Computed values

Within r²SCAN, Pt2ZnSi2 (C2/m) is found to have an EFG asymmetry (Si) of 0.16.

Within HSE06, Li3Co2Fe2O8 (P-1) is found to have a computed direct band gap of 2.60 eV.

ScFeC2 (Amm2) was studied in r2SCAN + SOC, where its μ_orb of Fe (spins ∥ a) equals 0.022 μB, its orbital magnetic moment of scandium with spins along c equals -0.005 μB and its orbital magnetic moment of iron with spins along c equals 0.035 μB.

Within r2SCAN+rVV10, ordered Hg0.5Cd0.5S (R3m) is found to have an EFG Vzz (Hg) of -0.59 ×10²¹ V/m², an EFG asymmetry (Hg) of 0.00, an absolute value of eQV_zz/h at the mercury nucleus of 5.55 MHz and a frequency of the uppermost Hg NQR line of 2.77 MHz.

The 189Os Mössbauer spectrum of Pa2OsSi2 (Immm) was studied in r²SCAN, where its Os quadrupole coupling constant equals 7.06 mm/s, its EFG Vzz (Os) equals 9.91 ×10²¹ V/m² and its EFG asymmetry (Os) equals 0.48.

Within r²SCAN, Ti2Pd6Pt (C2/m) is found to have an EFG Vzz (Pt) of -24.9 ×10²¹ V/m² and an EFG asymmetry (Pt) of 0.06.

CuBe2GaSe4 (I-42m) was studied in GW (G0W0 from r2SCAN), where its computed band gap equals 3.09 eV.

Hf2AuGa2 (P4/mbm) was studied in r²SCAN, where its absolute value of eQV_zz/h at the gold nucleus equals 84.9 MHz and its frequency of the uppermost Au NQR line equals 42.4 MHz.